First-principles data

We ran r2SCAN ΔSCF on r2SCAN+rVV10 geometries on a Cl atom (bonded to Al; accepting an H bond from N) of intact adsorbed AlMe2Cl on AlN(0001) with NH3 adsorbed on a quarter of the first-layer Al atoms and NH2 on all the others (areal coverage of 1.00 per square nanometer) (remark: its lab check passed, but had no case like this; the slab has an unscreened polarization field; the slab's own field lowers the top's lines by roughly 0.55 eV against the substrate's) and found that its core-level Cl 2p3/2 binding energy (from the vacuum level of the adsorbate-free surface, calibrated to one measured line) is 202.45 eV.

When the aqueous conversion of [In(NH2OH)(H2O)5]³⁺ (octahedral, singlet, ligand bound by 1 O on N, protonated at amine N) to [In(NH2OH)(H2O)6]³⁺ (capped octahedral, singlet, ligand bound by 1 O on N, protonated at amine N) (balanced by liquid water; ligand, in any protonation state: hydroxylamine) is calculated with PBE0-D3(BJ)/SMD//B3LYP-D4 with no outer waters (remark: not checked against measurements), the standard Gibbs energy change at 25 °C is 17.4 kJ/mol.

When the gas-phase ion-pair formation e⁻ + GeHMe2Cl → GeMe2Cl⁺ + H⁻ + e⁻ is calculated with PBE0-D3(BJ)//ωB97X-D3(BJ) (remark: not checked against measurements), the thermochemical threshold energy at 0 K is 9.73 eV.

We ran r2SCAN on O at the Rh/β-Si3N4 coincidence phase boundary, (111) plane of Rh against (0001) plane of β-Si3N4 (areal solute density 1/1.56 nm⁻², commensurate 25:3 surface cells, θ = 30°, ε(Si3N4) = 2%, 2%) (remark: this method missed its lab check; an idealized interface, with no sites tried inside the Si3N4; the host has moments that may be an artifact; includes a transfer of charge that parted faces wouldn't have) and found that its Rice-Wang change in the work of separation per solute atom (negative if embrittling) (solute on the Si3N4 fracture surface) is 0.75 eV and its change in the work of separation per area (solute on the Si3N4 fracture surface) is 0.08 J/m².

When the reaction SiIOC(CH3)(CHC(CH3)(O))* → acac* + SiI* on Si-terminated IrSi(011) (axes b < a < c) (acac: acetylacetonate) is calculated with r2SCAN+rVV10//rev-vdW-DF2 (remark: the same calculation in rev-vdW-DF2 missed its lab check; a much lower path may exist), the activation barrier from the adsorbed reactant is 1.51 eV.

We ran rev-vdW-DF2 on adsorbed SiHI3 on the Si termination of C49-TiSi2(021) (indexed with a < c < b) and found that its zero-point energy change on adsorption is 0 eV, its net Bader charge on the adsorbate is -0.13 e, its work function change on adsorption (one adsorbate per 1.36 nm²) is -0.35 eV and its highest harmonic wavenumber of the adsorbate is 2116 cm-1.

When the gas-phase dissociation FeOCl⁻ → FeCl + O⁻ is calculated with ωB97M-V//ωB97X-D3(BJ) (remark: not checked against measurements; unsure, as CCSD(T) disagrees; a ground state's spin is unsure), the dissociation energy at 0 K is 5.71 eV.

We ran HSE06-D3(BJ)//r2SCAN+rVV10 on the reaction O-H* + Ru(tmm)(CO)3 → O-Ru(CO)3(tmm·H)* (Ru(tmm)(CO)3 = tricarbonyl(trimethylenemethane)ruthenium) on a-InGaZnO4 slab with 6.9 surface OH per nm² (slab cell with a surface area of 1.16 nm²) (remark: r2SCAN+rVV10 missed its lab check on barriers; a lower path may exist; one patch of a glass that a learned potential made; the saddle may be that of another motion; the slab has a lower form) and found that its activation barrier (from the adsorbed state) is 1.23 eV and its transition-state energy (relative to the separated reactants) is 0.34 eV.

When C3H4O4 dissolved in water (singlet, protonated at carboxyl O ×2; ligand, in any protonation state: malonate) is calculated with B3LYP-D4/C-PCM with no outer waters, the O-H bond length of the most positive H is 0.977 Å and the zero-point energy is 200.4 kJ/mol.

We ran r2SCAN on HSE06 geometries on substitutional silicon on the gallium site paired with interstitial oxygen (Si_{Ga}–O_{i}) in beta-gallium oxide [C2/m] (charge 0, spin 1/2, on the Ga site with 4 O at a mean 1.84 Å, about C1 symmetry, nucleus: O with 3 Ga at 1.81 to 1.94 Å, 4.43 Å from the atom with the most spin) (remark: this charge is never the stable one) and found that its quadrupole coupling eQVzz/h of ¹⁷O is 6.29 MHz and its net spin on the atom (in its Voronoi cell) is 0.021 electrons.

We ran r2SCAN-D4//PBE0-D3(BJ) on the gas-phase reaction SiH3(NHtBu) → SiH2 + tBuNH2 (remark: not checked against measurements) and found that its reaction enthalpy at 298 K is 288.4 kJ/mol.

When Sb on C's site in 3C-SiC [F-43m] (charge +1, no free-carrier scattering) is calculated with r2SCAN + T-matrix and Boltzmann transport (remark: this method missed its lab check on dopants that give free carriers; the defect's scattering is probably a little low; may not be converged in the phonon mesh), the lattice thermal conductivity at 300 K (1e17 defects/cm³) is 499 W/(m K), the lattice thermal conductivity at 300 K (1e18 defects/cm³) is 467 W/(m K), the lattice thermal conductivity at 300 K (1e19 defects/cm³) is 365 W/(m K) and the lattice thermal conductivity at 300 K (1e20 defects/cm³) is 182 W/(m K).

When H_i in a supercell of m-ZrO2(010) between TiN(001) electrode slabs (distance to the outermost electrode plane 1.9 Å, interface 1, sheet density 9.2×10¹³ cm⁻²) is calculated with r2SCAN (remark: one site in one model; the defect moves or rebonds away from this site; not checked against measurements), the formation energy at the electrode's Fermi level (against H2 molecules) is -0.25 eV.

We ran ωB97X-D3(BJ) on gaseous GaBr3(NHMe2)⁺ (doublet, cation of: tribromo(dimethylamine)gallium) and found that its highest Hirshfeld spin population on one Br atom is 0.50 and its Hirshfeld spin population on the dimethylamine ligand is 0.

We ran HSE06 ΔSCF on r2SCAN+rVV10 geometries on a surface O atom (bonded to 2 Hf, and to Hf of the adsorbate; level with the adsorbate-free surface's top heavy atom) beside the adsorbed product of the step HfCl4 → HfCl3* + Cl* on pristine monoclinic HfO2(-111) (areal coverage of 0.76 per square nanometer) (remark: its lab check passed, but had no case like this; the product may have lower forms) and found that its core-level O 1s binding energy (from the vacuum level of the adsorbate-free surface, calibrated to one measured line) is 535.43 eV and its core-level O 1s binding-energy shift (relative to the substrate's own line) is -0.05 eV.

We ran r2SCAN+rVV10 on Si(nPr)(OMe)3 adsorbed on Ru(0001), with a quarter layer of O in hcp hollows (2×2) (0.57 intact molecules per nm²) (remark: not checked against measurements) and found that its adsorption energy (negative if bound) is -1.67 eV.

We ran r2SCAN ΔSCF on r2SCAN+rVV10 geometries on a Cl atom (bonded to W; one of 3 alike) of intact adsorbed WCl6 on bare RuAl(110) surface (areal coverage of 1.00 per square nanometer) (remark: not checked against measurements; at best metastable, as a reacted form is lower) and found that its initial-state part of the Cl 2p3/2 shift (relative to Cl bonded to W in gaseous WCl6, after adding the adsorbate-free surface's work function) is -0.86 eV.

When Al on W's site in amorphous W64B20N16 (mean over sites) is calculated with r2SCAN (remark: not checked against measurements; a learned potential made the glass), the substitution energy (against bulk Al and bulk W) is 0.09 eV.

We ran LDA on perovskite CaZrO3 ((001) film at +3% biaxial strain, space group Cc, pseudocubic axes a ≤ b) (remark: not checked against measurements) and found that its lattice constant a is 4.073 Å, its lattice constant b is 4.073 Å, its lattice constant c is 3.927 Å, its volume per formula unit is 65.09 Å³, its mean bond angle at the anions that join octahedra is 146.2 degrees and its largest deviation of a cell angle from 90° is 1.6 degrees.

When the reaction Ir(acac)(CO)2* → Ir(CH3C(O)CC(CH3)O)(CO)2* + H* on Ir(111) precovered with 7.4 O per nm² (1.61 nm² cell, acac: acetylacetonate) is calculated with rev-vdW-DF2 (remark: this method missed its lab check on clean surfaces' barriers), the activation barrier from the adsorbed reactant is 1.23 eV, the energy of the transition state relative to the gas-phase reactant is -0.23 eV and the energy of the transition state less that on the clean surface, both relative to the gas is 1.73 eV.

When an In atom (bonded to 4 O; 3.08 Å from the defect) at interstitial H (charge +1; as a hydroxyl; nearest metals Zn at 2.4 Å, Ga at 2.4 Å, In at 2.7 Å, Zn at 3.1 Å and In at 3.1 Å) in amorphous 1:3:2 indium-gallium-zinc oxide is calculated with LAK on r2SCAN geometries (remark: such values missed their lab check, which had only other elements; a learned potential made the glass), the quadrupole coupling C_Q of ¹¹⁵In is -207 MHz.

When gaseous FeCl(CO)2 (name: dicarbonylchloroiron) is calculated with PBE0-D3(BJ)//ωB97X-D3(BJ) (remark: not checked against measurements; a ground state's spin is unsure), the vertical ionization energy is 8.30 eV, the adiabatic ionization energy is 7.87 eV, the vertical electron affinity is 1.60 eV and the adiabatic electron affinity is 2.05 eV.

We ran r2SCAN on an In atom (bonded to 4 O at 2.01 to 2.19 Å) in amorphous 2:1:1 indium-gallium-zinc oxide (melt-quench model no. 7, without defects) (remark: such values missed their lab check, which had only other elements; a learned potential made the glass) and found that its quadrupole coupling C_Q of ¹¹⁵In is 348 MHz and its field-gradient asymmetry η is 0.86.

When gaseous HfI(NMe2)2⁺ (singlet, cation of: bis(dimethylamido)iodohafnium) is calculated with ωB97X-D3(BJ), the zero-point energy is 4.514 eV.

We ran r2SCAN+rVV10 on POCl3 on unpassivated, bare Cu(111) (coverage 1.14 per nm², reacted: split into POCl2 (on Cu) and Cl (on Cu), 1 P-Cl bond opened) (remark: this method missed its lab check; other products may be lower) and found that its reactive adsorption energy from the gas (negative if exothermic) is -2.56 eV.

We ran optB88-vdW//rev-vdW-DF2 on the reaction (MeCp)* → cyclo[C(CH2)CHCHCHCH]* + H* on Sc/Si-terminated ScSi(010) (axes c < a < b) (remark: the same calculation in rev-vdW-DF2 missed its lab check) and found that its activation barrier from the adsorbed reactant is 0.99 eV.

We ran ωB97M-V/SMD//B3LYP-D4 on the third transition state in the aqueous cleavage of the Si-N bond of Si(NH2)3-NHSiH3 (a cluster model of silicon nitride) by acid hydrolysis with H3O⁺ (3 further explicit waters, etchant at 1 mol/L, associative path; at this point: Si-O forms) and found that its Si-N Wiberg bond order (bond to the leaving group) is 0.73, its intrinsic atomic orbital charge on the central Si is 1.74 e, its intrinsic atomic orbital charge on the leaving N is -1.20 e and its Si-O Wiberg bond order (forming bond) is 0.12.

We ran r2SCAN+rVV10 on Mg-Si co-doped wurtzite GaN with 16.7% Mg and 16.7% Si on the cation sites ((0001) film, biaxial strain ε = -2%, one Ga32Mg8Si8N48 quasirandom cell, no domain walls) and found that its clamped-ion piezoelectric constant e33 is -0.78 C/m², its internal-strain part of the piezoelectric constant e33 is 1.42 C/m² and its clamped-ion elastic constant C33 is 498 GPa.

We ran B3LYP-D4/C-PCM on TS2 of the aqueous Hf(OH)3-OHf(OH)3 + HF + H3O⁺ reaction (Hf–O cleavage, cluster model of HfO2) (3 further explicit waters, etchant at 1 mol/L, its parts already together, a path on which the metal first binds the new group; at this point: Hf-O breaks) and found that its Hf-O distance (bond to the leaving group) is 3.238 Å and its magnitude of the imaginary frequency is 97 cm-1.

When Mg-substituted polar orthorhombic Hf0.5Zr0.5O2 with Mg on 9.38% of cation sites and 4.69% of the O sites vacant to compensate it (zero external stress, random alloy modelled by one Zr15Hf14Mg3O61 SQS) is calculated with HSE06 (remark: not checked against measurements), the lattice constant a is 5.209 Å, the lattice constant b is 5.050 Å and the lattice constant c is 5.077 Å.

When the gas-phase ion-pair formation e⁻ + SbO2Cl → SbO2⁺ + Cl⁻ + e⁻ is calculated with PBE0-D3(BJ)//ωB97X-D3(BJ) (remark: not checked against measurements; a ground state's spin is unsure), the thermochemical threshold energy at 0 K is 8.95 eV.

We ran HSE06-D3(BJ)//r2SCAN+rVV10 with a ωB97M-V cluster correction on the etch step (*Si)2(*SiCl)SnCl + HCl(g) → (*Si)(*SiCl)SnCl2 + *SiH (HCl breaking the Sn-Si back bond; Sn in place of the reacting Si atom) on Si(100)-(2×1), with one Cl on each dimer atom (1.18 nm² cell) (remark: not checked against measurements) and found that its adsorption energy before reaction (negative if bound) is -0.17 eV and its reaction energy (from the separated reactants to the product) is 0.26 eV.